Computed values

At the r2SCAN ΔSCF on r2SCAN+rVV10 geometries level, a surface Si atom (bonded to H and 2 Si, and to O of the adsorbate; 0.3 Å above the adsorbate-free surface's top heavy atom; one of 2 alike) beside reacted RuO4 (split into HO3Ru (with H from the slab, on Si) and O (on Si)) on Si(110) with a full monolayer of H, one bound to each top Si atom (at a coverage of 0.80/nm²) (remark: its lab check passed, but had no case like this; other products may be lower) shows a core-level Si 2p3/2 binding energy (from the vacuum level of the adsorbate-free surface, calibrated to one measured line) of 104.57 eV, a core-level Si 2p3/2 binding-energy shift (relative to the substrate's own line) of 0.69 eV, an initial-state part of the Si 2p3/2 shift (relative to the substrate's own line) of 0.04 eV and a final-state (screening) part of the Si 2p3/2 shift (relative to the substrate's own line) of 0.65 eV. At the PBEsol ΔSCF on r2SCAN+rVV10 geometries level, a Si atom (bonded to 2 H and 2 N, and to N of the surface) of intact adsorbed SiH2(NEt2)2 on clean cubic TaN(100) in a distorted geometry (at a coverage of 0.65/nm²) (remark: its lab check passed, but had no case like this; the thin slab distorts; the surface is metastable, as it has a lower form; the slab is probably too thin, so it may be 0.4 eV off) shows a core-level Si 2p3/2 binding energy (from the Fermi level, calibrated to one measured line) of 102.03 eV. According to r2SCAN ΔSCF on r2SCAN+rVV10 geometries, a surface Si atom (bonded to 4 Ni and Si, and to C and Ni of the adsorbate; level with the adsorbate-free surface's top heavy atom) beside intact adsorbed Ni(CO)4 on clean NiSi(010) (Pnma setting, b the shortest axis) (at a coverage of 0.89/nm²) (remark: its lab check passed, but had no case like this; the thin slab distorts; the surface is metastable, as it has a lower form; partly dissociated, with a bond stretched by over 18%; at best metastable, as a reacted form is lower) has a core-level Si 2p3/2 binding energy (from the Fermi level, calibrated to one measured line) of 99.77 eV, a core-level Si 2p3/2 binding-energy shift (relative to the substrate's own line) of 0.21 eV, an initial-state part of the Si 2p3/2 shift (relative to the substrate's own line) of 0.22 eV and a final-state (screening) part of the Si 2p3/2 shift (relative to the substrate's own line) of -0.01 eV. According to r2SCAN ΔSCF on r2SCAN+rVV10 geometries, a Si atom (bonded to 2 H and 2 N, and to 4 Mo of the surface) of intact adsorbed SiH2(NEt2)2 on bare Mo(110) (coverage 0.65 per nm²) (remark: its lab check passed, but had no case like this; at best metastable, as a reacted form is lower) has a core-level Si 2p3/2 binding energy (from the Fermi level, calibrated to one measured line) of 100.70 eV. According to r2SCAN ΔSCF on r2SCAN+rVV10 geometries, a Si atom (bonded to 4 O, and to O of the surface) of intact adsorbed Si(OEt)4 on pristine monoclinic ZrO2(-111) (at a coverage of 0.75/nm²) (remark: its lab check passed, but had no case like this) has a core-level Si 2p3/2 binding energy (from the vacuum level of the adsorbate-free surface, calibrated to one measured line) of 108.03 eV. According to RPBE ΔSCF on r2SCAN+rVV10 geometries, a Si atom (bonded to 4 O, and to N of the surface) of intact adsorbed Si(OEt)4 on clean (100)-oriented TiN surface (at a coverage of 0.86/nm²) (remark: its lab check passed, but had no case like this; the hole is probably overscreened in this small cell) has a core-level Si 2p3/2 binding energy (from the Fermi level, calibrated to one measured line) of 102.91 eV. At the RPBE ΔSCF on r2SCAN+rVV10 geometries level, a Si atom (bonded to 2 H and 2 N) of intact adsorbed SiH2(NHtBu)2 on Ru(0001)-(2×2) with 0.25 ML of O in hcp sites (at a coverage of 0.57/nm²) (remark: its lab check passed, but had no case like this; at best metastable, as a reacted form is lower) shows a core-level Si 2p3/2 binding energy (from the Fermi level, calibrated to one measured line) of 100.75 eV. According to RPBE ΔSCF on r2SCAN+rVV10 geometries, a surface Si atom (bonded to 3 Co and Si, and to Br and Ti of the adsorbate; level with the adsorbate-free surface's top heavy atom) beside reacted TiBr4 (split into Br3Ti (on Co and Si) and Br (on Co and Si)) on clean CoSi2(111) surface with Si–Co–Si trilayer termination (at a coverage of 0.91/nm²) (remark: its lab check passed, but had no case like this; other products may be lower) has a core-level Si 2p3/2 binding energy (from the Fermi level, calibrated to one measured line) of 99.58 eV and a core-level Si 2p3/2 binding-energy shift (relative to the substrate's own line) of 0.08 eV. At the r2SCAN ΔSCF on r2SCAN+rVV10 geometries level, a Si atom (bonded to 3 O and C) of intact adsorbed SiMe(OMe)3 on bare Cu(111) (coverage 1.14 per nm²) (remark: its lab check passed, but had no case like this; the hole is probably overscreened in this small cell) shows a core-level Si 2p3/2 binding energy (from the Fermi level, calibrated to one measured line) of 102.72 eV. According to PBEsol ΔSCF on r2SCAN+rVV10 geometries, a Si atom (in ClH2Si; bonded to 2 H and Cl, and to O of the surface) of reacted SiH2Cl2 (split into ClH2Si (on O) and Cl (on Ta)) on am-Ta2O5 with a surface OH concentration of 4.7 per nm² (at a coverage of 0.79/nm²) (remark: its lab check passed, but had no case like this; one small patch, and a learned potential made the glass; the surface is metastable, as it has a lower form; other products may be lower) has a core-level Si 2p3/2 binding energy (from the vacuum level of the adsorbate-free surface, calibrated to one measured line) of 106.58 eV. According to r2SCAN ΔSCF on r2SCAN+rVV10 geometries, a Si atom (in C4H13N2Si; bonded to H and 2 N, and to N of the surface) of the adsorbed product of the step N-SiH2(NHtBu)* + NH2 → N-SiH(NH2)(NHtBu)* + H (earlier: SiH2(NHtBu)2 binds at N-H and loses NHtBu as tBuNH2) on (0001) surface of β-Si3N4 with NH2 and NH coverages of 6.0 and 6.0 nm⁻² (at a coverage of 0.67/nm²) (remark: its lab check passed, but had no case like this; the product may have lower forms) has a core-level Si 2p3/2 binding energy (from the vacuum level of the adsorbate-free surface, calibrated to one measured line) of 105.12 eV, a core-level Si 2p3/2 binding-energy shift (relative to the substrate's own line) of 0.45 eV, an initial-state part of the Si 2p3/2 shift (relative to the substrate's own line) of -0.09 eV and a final-state (screening) part of the Si 2p3/2 shift (relative to the substrate's own line) of 0.54 eV. According to PBEsol ΔSCF on r2SCAN+rVV10 geometries, a surface Si atom (bonded to 4 O, and to Cl of the adsorbate; 1.1 Å below the adsorbate-free surface's top heavy atom) beside intact adsorbed HfCp2Cl2 on dehydrated a-SiO2 (strained, exposed Si sites, 1.4 free OH nm⁻²) (at a coverage of 0.69/nm²) (remark: its lab check passed, but had no case like this; one small patch, and a learned potential made the glass; the surface is metastable, as it has a lower form) has a core-level Si 2p3/2 binding energy (from the vacuum level of the adsorbate-free surface, calibrated to one measured line) of 108.84 eV and a core-level Si 2p3/2 binding-energy shift (relative to the substrate's own line) of 0.27 eV. At the r2SCAN ΔSCF on r2SCAN+rVV10 geometries level, a surface Si atom (bonded to 2 Si and 4 Ti, and to Si of the adsorbate; 0.1 Å above the adsorbate-free surface's top heavy atom; one of 2 alike) beside intact adsorbed SiH2 on TiSi2(001) (Strukturbericht C54, clean surface) (at a coverage of 0.64/nm²) (remark: its lab check passed, but had no case like this; the thin slab distorts; the surface is metastable, as it has a lower form) shows a core-level Si 2p3/2 binding energy (from the Fermi level, calibrated to one measured line) of 99.19 eV, a core-level Si 2p3/2 binding-energy shift (relative to the substrate's own line) of 0.21 eV, an initial-state part of the Si 2p3/2 shift (relative to the substrate's own line) of 0.26 eV and a final-state (screening) part of the Si 2p3/2 shift (relative to the substrate's own line) of -0.05 eV. According to r2SCAN ΔSCF on r2SCAN+rVV10 geometries, a Si atom (in C2H6ClSi; bonded to 2 C and Cl, and to O of the surface) of reacted SiMe2Cl2 (split into C2H6ClSi (on O) and Cl (on Hf)) on amorphous HfO2 with 6.7 OH per nm² (coverage 0.84 per nm²) (remark: its lab check passed, but had no case like this; one small patch, and a learned potential made the glass; other products may be lower) has a core-level Si 2p3/2 binding energy (from the vacuum level of the adsorbate-free surface, calibrated to one measured line) of 106.17 eV. At the r2SCAN ΔSCF on r2SCAN+rVV10 geometries level, a Si atom (bonded to F and 3 C) of intact adsorbed SiMe3F on Ir(111), with a quarter layer of O in fcc hollows (2×2) (coverage 0.98 per nm²) (remark: its lab check passed, but had no case like this; the hole is probably overscreened in this small cell) shows a core-level Si 2p3/2 binding energy (from the Fermi level, calibrated to one measured line) of 101.06 eV. According to PBEsol ΔSCF on r2SCAN+rVV10 geometries, a Si atom (in C2H6ClSi; bonded to 2 C and Cl, and to C of the surface) of reacted SiMe3Cl (split into C2H6ClSi (on C and Si) and CH3 (on Si)) on 4H-SiC slab with a bare (11-20) face (at a coverage of 0.93/nm²) (remark: its lab check passed, but had no case like this; other products may be lower) has a core-level Si 2p3/2 binding energy (from the vacuum level of the adsorbate-free surface, calibrated to one measured line) of 106.98 eV and a core-level Si 2p3/2 binding-energy shift (relative to the substrate's own line) of 1.42 eV. At the r2SCAN ΔSCF on r2SCAN+rVV10 geometries level, a Si atom (in Cl5Si2; bonded to 3 Cl and Si, and to O of the surface) of the adsorbed product of the step O-H* + Si2Cl6 → O-Si(SiCl3)Cl2* + HCl (SiCl3 = trichlorosilyl) on (0001) face of hexagonal-phase La2O3 after hydroxylation, with OH at an areal density of 10.0 nm⁻² (at a coverage of 0.83/nm²) (remark: its lab check passed, but had no case like this; one of several forms of this termination; the surface is metastable, as it has a lower form; the product may have lower forms; a little less sure, as it converged slowly) shows a core-level Si 2p3/2 binding energy (from the vacuum level of the adsorbate-free surface, calibrated to one measured line) of 106.10 eV.